Computed values

Within r2SCAN + SOC, PtMn3 (P-4m2) is found to have a magnetocrystalline anisotropy coefficient of -1.06 MJ/m³ and a magneto-crystalline anisotropy energy E_MCA of -0.13 meV per magnetic atom.